Calculated properties

crystal; case; functional; remark; mean change on doping in the bond vectors of cation layer 7 (counted from the polarization's positive face) [Å]
(0001) slab in vacuum with 7 cation layers cleaved from bulk wurtzite AlN (space group P6_3mc); 2 × 2, OH⁻ and H⁺ adsorbed on the positive and negative faces respectively, 3 of each per cell, 1 Y for Al per 33 Å² cell in the outermost cation layer on the negative side; r2SCAN+rVV10; "not checked against measurements; includes a lasting rearrangement of the host"; 0.48